Computed values

crystal; space group; case; functional; remark; isotropic hyperfine coupling constant of ¹⁷⁷Hf [MHz]; ¹⁷⁷Hf anisotropic hyperfine parameter b (A∥ = a + 2b) [MHz]
monoclinic HfO2; P21/c; Ba on Hf's site next to W on Hf's site, charge -2, spin 1, about C1 symmetry, nucleus: Hf with 7 O at 2.06 to 2.27 Å, 3.41 Å from the atom with the most spin; PBEsol on HSE06 geometries; "hardly checked against measurements for such a metal; the isotropic part lacks core polarization"; 6.76; -0.21